formula, theory, remark, result
BeRu on amorphous ZrO2, DFT (r2SCAN), a learned potential made the glass; this method failed a lab check: effective work function on HfO₂, gate electrode EWF 4.17 eV
LuTi/ZrO2 interface, DFT (r2SCAN), a learned potential made the glass; this method failed a lab check: effective work function on HfO₂, gate electrode EWF 3.55 eV
Ti3Zr/ZrO2 interface, DFT (r2SCAN), a learned potential made the glass; this method failed a lab check: effective work function on HfO₂, gate electrode EWF 3.72 eV
PdTa/Al2O3 interface, DFT (r2SCAN), a learned potential made the glass; this method failed a lab check: effective work function on HfO₂, gate electrode EWF 4.28 eV
AlPd/HfO2 interface, DFT (r2SCAN), a learned potential made the glass; this method failed a lab check: effective work function on HfO₂, gate electrode EWF 3.86 eV
AgTi on amorphous SiO2, DFT (r2SCAN), a learned potential made the glass, gate electrode EWF 3.85 eV; electrode work function (WF) after interface cleavage 3.83 eV; ideal work of separation with unrelaxed surfaces 0.818 J m-2
LuPt/Al2O3 interface, DFT (r2SCAN), a learned potential made the glass; this method failed a lab check: effective work function on HfO₂, gate electrode EWF 3.73 eV
AgTi/HfO2 interface, DFT (r2SCAN), a learned potential made the glass; this method failed a lab check: effective work function on HfO₂, gate electrode EWF 3.60 eV
Zr3Ru on amorphous Al2O3, DFT (r2SCAN), a learned potential made the glass; this method failed a lab check: effective work function on HfO₂, gate electrode EWF 3.60 eV
AlW/HfSiO4 interface, DFT (r2SCAN), a learned potential made the glass; this method failed a lab check: effective work function on HfO₂, gate electrode EWF 3.99 eV
HfRh/Al2O3 interface, DFT (r2SCAN), a learned potential made the glass; this method failed a lab check: effective work function on HfO₂, gate electrode EWF 3.95 eV
Sn3Mo/ZrO2 interface, DFT (r2SCAN), a learned potential made the glass; this method failed a lab check: effective work function on HfO₂, gate electrode EWF 4.30 eV
ScTa/ZrO2 interface, DFT (r2SCAN), a learned potential made the glass; this method failed a lab check: effective work function on HfO₂, gate electrode EWF 3.67 eV
Ta3Si/HfO2 interface, DFT (r2SCAN), a learned potential made the glass; this method failed a lab check: effective work function on HfO₂, gate electrode EWF 3.81 eV
Pb3Ir/HfO2 interface, DFT (r2SCAN), a learned potential made the glass; this method failed a lab check: effective work function on HfO₂, gate electrode EWF 4.17 eV
Al3Hf/HfO2 interface, DFT (r2SCAN), a learned potential made the glass; this method failed a lab check: effective work function on HfO₂, gate electrode EWF 3.52 eV